With HSE06, we obtain for a rhombohedral Cu2Ni3Ge2(10-11) slab (R-3m) (10.1 Å film) (remark: doubtful: it includes the strain energy of another functional's geometry) a specific surface energy of 1.94 J/m^2.
With HSE06, we obtain for the point defect As_{Bi} in orthorhombic RbNa2Bi (Pmmn) (12.5% As) a theoretical max. energy gap near EF of 0.255 eV and a theoretical occupied-unoccupied gap of 0.255 eV.
With BEEF-vdW, we obtain for the (11-20) surface of Ti3AgS6 (R-3) (11.7 Å film) (remark: doubtful: it includes the strain energy of another functional's geometry) a specific surface energy of 0.45 J/m^2.
With r2SCAN+rVV10, we obtain for the neutral point defect Se_{i} in monoclinic PtPd3Se8 (C2/m) (36-atom cell) a maximum host-atom displacement of 2.322 Å.
With LDA, we obtain for tetragonal Nb5Se4 (I4/m) a mean density of states in a window of roughly ±0.4 eV centred on EF of 0.578 states/eV per atom.
With SCAN+rVV10, we obtain for a tetragonal BaZnIn3(100) slab (I4mm) (4.7 Å film) an electron work function of 3.67 eV.
Calculations on the point defect Bi_{Si} in orthorhombic Ti5Ge2Si (Fmmm) (1 in 4) with r2SCAN+SOC yield a mean density of states in a window of roughly ±0.4 eV centred on EF of 0.998 states/eV per atom.
With LDA, we obtain for a tetragonal Ti2Mo(001) slab (I4/mmm) (18.9 Å film) (remark: doubtful: it includes the strain energy of another functional's geometry) a specific surface energy of 1.70 J/m^2.
Calculations on the (10-10) surface of TaW6 (R-3) (3.4 Å film) with PBEsol yield a specific surface energy of 3.68 J/m^2.
With PBEsol, we obtain for a tetragonal SrMnIrP2(100) slab (I-4m2) (3.9 Å film) a mean density of states in a window of roughly ±0.2 eV centred on EF of 0.725 states/eV per atom, an electron spin polarization in an energy window around EF of -10.36 % and a maximum spin magnetic moment on a single atom of 3.202 μB.
Calculations on a tetragonal MnFe2PdNi2(110) slab (P4/mmm) (5.5 Å film) with r2SCAN+rVV10 yield a specific surface energy of 2.30 J/m^2.
Calculations on the point defect Sr_{La} in hexagonal LaPt2Ag3 (P6/mmm) (1 in 6) with PBEsol yield a mean density of states in a window of roughly ±0.4 eV centred on EF of 0.326 states/eV per atom.